Ni_i in amorphous Hf2Si2O5N2, ground-state site in each structural model, averaged over models; PBEsol on r2SCAN geometries (remark: not checked against measurements; a learned potential made the glass); transition level above valence band (+2/0) 0.91 eV; transition level above valence band (0/-1) 2.87 eV
hafnon (HfSiO4), (B_{Si} + Si_{Hf}) complex, charge 0, spin 1/2, about C1 symmetry, nucleus: O with 2 Si at 1.67 to 1.86 Å and 1 Hf at 2.24 Å, 2.48 Å from the atom with the most spin; r2SCAN on HSE06 geometries (remark: a lower, rearranged state exists); quadrupole coupling eQVzz/h of ¹⁷O 4.15 MHz; net spin on the atom (in its Voronoi cell) 0.041 electrons
Si(100)-(2×1):Cl with one Cl per dimer atom, etch step (*Si)SiCl3 + H2O(g) → *SiH + SiCl3(OH)(g) (H2O breaking the last Si-Si back bond; once the site has reacted with 2 Cl2), 1.18 nm² supercell; HSE06-D3(BJ)//r2SCAN+rVV10 with a CCSD(T) cluster correction (remark: not checked against measurements; includes the strain of a crowded layer); adsorption energy before reaction (negative if bound) -0.09 eV
fluorinated (0001)-oriented alpha-phase Al2O3, fluorine areal density 10.2×10¹⁴ cm⁻², reaction Al* + THF(g) → Al(THF)* at a top Al atom (originally bonded to 3 F and 3 O), 1.37 nm² supercell with the surface rebuilt; HSE06-D3(BJ)//r2SCAN+rVV10 (remark: not checked against measurements; the surface has many rebuilt forms, and lower ones may exist); reaction energy of the ligand's uptake -2.25 eV
beta-Ga2O3 (space group No. 12), (Li_{Ga} + V_{O}) complex, with the Ga site 6-coordinated by O (⟨d⟩ = 2.00 Å) and the O site 3-coordinated by Ga (⟨d⟩ = 1.87 Å), net spin moment 1 μ_B at q = -1, 0 μ_B at q = -2, q = -1 metastable; r2SCAN (remark: one charge is never the lowest (negative U); the host also self-traps holes; from an extrapolated curve; such barriers missed their lab check, and real ones can be far lower); classical capture barrier from the configuration-coordinate curves (hole capture at charge -2) 0.15 eV
Ni at the Σ3 (112)[1-10] symmetric tilt grain boundary in fcc Rh, substituting for Rh, 1.41 solute atoms per nm²; r2SCAN + Landauer transport (remark: this method missed its lab check on pure metals' clean boundaries; what a magnetic solute adds depends strongly on the functional; the functionals differ on the solute's moment; may not be converged); specific resistance of one spin channel alone (spin up) 0.766 fΩ m²; specific resistance of one spin channel alone (spin down) 0.780 fΩ m²
amorphous indium zinc oxide with an atomic In:Zn ratio of 2:1, O atom (neighbours In at 2.03 Å (which has 4 O), In at 2.05 Å (4 O), In at 2.17 Å (6 O); 2.59 Å from the defect) at an O vacancy (charge +2; the missing O was bonded to 4 In; nearest metals In at 2.4 Å, In at 2.5 Å, In at 2.5 Å, In at 2.7 Å and Zn at 3.5 Å), 1 eV broadening, energies calibrated against the measured ZnO peak; r2SCAN with a full core hole (remark: such values missed their lab check; a learned potential made the glass); onset of the O K-edge absorption (where the cross-section reaches 0.25 Mb) 530.96 eV; centroid of the O K-edge absorption (over 528 to 548 eV) 538.26 eV; peak energy of the O K-edge absorption (1st of 3 peaks) 535.4 eV; peak energy of the O K-edge absorption (2nd of 3 peaks) 539.7 eV; peak energy of the O K-edge absorption (3rd of 3 peaks) 546.3 eV
Ti(C6H6)2 adsorbed on Si/Ti-terminated Ti5Si3(0001); detailed balance with unit sticking on optB88-vdW//rev-vdW-DF2 (remark: the same calculation in rev-vdW-DF2 missed its lab check on binding energies); log10 of the desorption rate constant in s⁻¹ (200 °C) -7.9; log10 of the desorption rate constant in s⁻¹ (300 °C) -3.3; log10 of the desorption rate constant in s⁻¹ (400 °C) 0.0
step Ru(acac)3* → Ru(acac)2* + acac* on the (10-15) face of ruthenium precovered by 4.1 CH3 adsorbates per nm², 1.69 nm² cell, acac: acetylacetonate; harmonic transition-state theory on rev-vdW-DF2 (remark: this method missed its lab check on clean surfaces' barriers; any barrier to entering the layer is left out; may be too fast, as any rise to the separated fragments isn't counted); log10 of the reaction probability per collision from the gas (300 °C, if the layer doesn't block it) 0.0
gas-phase reaction Hf(CH3)2Cp2 + SiH3OSiOSiH3 → Hf(Si(CH3)(OSiH3)2)(CH3)Cp2, second reactant: a molecular model of a twofold Si, which is a silylene; surface modeled: silica; PW6B95-D3(BJ)//ωB97X-D3(BJ) (remark: not checked against measurements); reaction enthalpy at 298 K -172.3 kJ/mol
GeH4 + PH3 → GeH3PH2 + H2 (gas-phase protonolysis); transition-state theory with Eckart tunneling on r2SCAN-D4//ωB97X-D3(BJ) (remark: the same calculation in ωB97M-V missed its lab check on rates); log10 of the rate constant in cm³ molecule⁻¹ s⁻¹ (100 °C, high-pressure limit) -42.9; log10 of the rate constant in cm³ molecule⁻¹ s⁻¹ (200 °C, high-pressure limit) -36.7; log10 of the rate constant in cm³ molecule⁻¹ s⁻¹ (300 °C, high-pressure limit) -32.4; log10 of the rate constant in cm³ molecule⁻¹ s⁻¹ (400 °C, high-pressure limit) -29.3
bare W(110) surface, surface W atom (bonded to 10 W, and to C and O of the adsorbate; 0.1 Å above the adsorbate-free surface's top heavy atom; one of 4 alike) beside the adsorbed product of the step Ru(dmbd)(CO)3 → Ru(dmbd)(CO)2* + CO* (dmbd = 2,3-dimethylbutadiene), coverage = 0.88/nm2; r2SCAN ΔSCF on r2SCAN+rVV10 geometries (remark: its lab check passed, but had no case like this; the product may have lower forms); core-level W 4f7/2 binding energy (from the Fermi level, calibrated to one measured line) 31.38 eV; core-level W 4f7/2 binding-energy shift (relative to the substrate's own line) -0.01 eV; initial-state part of the W 4f7/2 shift (relative to the substrate's own line) 0.17 eV; final-state (screening) part of the W 4f7/2 shift (relative to the substrate's own line) -0.18 eV